crystal; space group; case; expt.; functional; remark; result
Mn₆CN₂; P3̄1m, no. 162; neutral Va_Mn, 27-atom simulation cell, with respect to the elemental phases; -; LDA; doubtful: it includes the strain energy of another functional's geometry; formation enthalpy 2.05 eV
intermetallic Ti₂MoAu; Fm3̄m, no. 225; neutral Va_Ti, 32-atom simulation cell, with respect to the elemental phases; -; r²SCAN+SOC; doubtful: it includes the strain energy of another functional's geometry; formation enthalpy 2.69 eV
intermetallic RhPt₃; P4/mmm, no. 123; (110) facet, 5.8 Å thick; -; r²SCAN; -; work function φ 5.57 eV
intermetallic Ti₄RhCo; P4/mmm, no. 123; (110) facet, 8.5 Å thick; -; LDA; -; magnetic moment 0.00 μB per atom
intermetallic MnCu₄In; P6₃mc, no. 186; (101̄0) facet, 4.2 Å thick; -; PBEsol; -; magnetic moment 0.68 μB per atom
intermetallic Y₃Fe₄Ga₄; I4̄3m, no. 217; (001) facet, 3.6 Å thick; -; PBEsol; -; "electronic density of states near the Fermi level (within about 0.2 eV) 1.044 states/eV per atom; spin polarization near EF -24.05 %; maximum local spin moment 2.152 Bohr magnetons"
titanium aluminum nitride (TiAlN₂); I4̄2d, no. 122; Ga_Al, substituted fraction x = 1/8; -; PBEsol; -; substitution energy E_sub 1.92 eV
NbW3Se5Te3; P3m1; neutral Se vacancy (site 1 of 5), 36-atom cell; -; r²SCAN; -; electronic density of states near the Fermi level (within about 0.4 eV) 0.269 states/eV per atom
Ca2Pt5P2; P4/mmm; Zr substituting for Ca (16-fold site), 1 in 8; -; PBEsol; -; electronic density of states near the Fermi level (within about 0.4 eV) 0.304 states/eV per atom
A15 IrTi₃; -; Sb_Ti, substituted fraction x = 1/24; -; PBEsol; -; substitution energy E_sub -0.21 eV
Sc3Fe2Co7; R-3m; -; -; PBEsol; -; "electronic density of states near the Fermi level (within about 0.4 eV) 1.191 states/eV per atom; spin polarization near EF -37.24 %; maximum local spin moment 2.282 Bohr magnetons"
intermetallic NiCu; -; film with its surfaces parallel to the (001) planes, thickness ≈ 8 Å, indexed as {10-11} in the underlying hexagonal cell, Ag substituted for the outermost Cu; -; vdW-DF-cx; -; "electronic density of states near the Fermi level (within about 0.2 eV) 1.243 states/eV per atom; spin polarization near EF -51.30 %; maximum local spin moment 0.382 Bohr magnetons"
WTi3O8; C2; -; -; LDA; -; "electronic density of states near the Fermi level (within about 0.4 eV) 0.671 states/eV per atom; spin polarization near EF 23.58 %; maximum local spin moment 0.302 Bohr magnetons"
Zr₂Hf₃C₂N₃; C2/m, no. 12; -; -; r²SCAN; -; electronic density of states near the Fermi level (within about 0.4 eV) 0.215 states/eV per atom
Zr3InC; Pm-3m; neutral B interstitial, 40-atom cell; -; r²SCAN; -; electronic density of states near the Fermi level (within about 0.4 eV) 0.480 states/eV per atom
Sr4Ir4Ga2SiGe; I4mm; -; -; vdW-DF-cx; -; "electronic density of states near the Fermi level (within about 0.4 eV) 0.468 states/eV per atom; energy relative to the composition-weighted average of Sr₂Ir₂GaGe and Sr₂Ir₂GaSi in their P4mm forms -1.003 meV/atom"
zirconium titanium nitride (ZrTiN₂); C2/m, no. 12; (010) facet, 6.2 Å thick; -; r²SCAN; -; electronic density of states near the Fermi level (within about 0.2 eV) 0.490 states/eV per atom
NaCl-type baria; -; Ge_O, substituted fraction x = 1/27; undoped BaO (NaCl structure, Fm-3m): band gap = 3.98 eV (2 K, direct, at X); PBEsol; doubtful; calculated largest gap near EF 0.734 eV
KRb5Br6; Cm; -; -; evGW@r²SCAN; -; calculated electronic band gap 7.39 eV
BiAgOSe; P4/nmm, no. 129; -; -; r²SCAN; -; E_f -0.71 eV atom⁻¹
barium platinum gold arsenide (BaPtAuAs₂); P4/nmm, no. 129; neutral Va_Au, 30-atom simulation cell, with respect to the elemental phases; -; r²SCAN; -; formation enthalpy 0.16 eV
uranium molybdenum carbide (UMoC₂); Pnma, no. 62; (001) facet, 16.5 Å thick; -; HSE06; -; work function φ 5.01 eV
MnAu14Ge; Amm2; neutral Au interstitial, 32-atom cell; -; r²SCAN; -; largest atomic shift in the host crystal 2.739 angstrom
Cu₂Te (dicopper telluride); Cmcm, no. 63; 2D sheet, 2-layer stack; -; HSE06+D3(BJ); -; work function φ 4.66 eV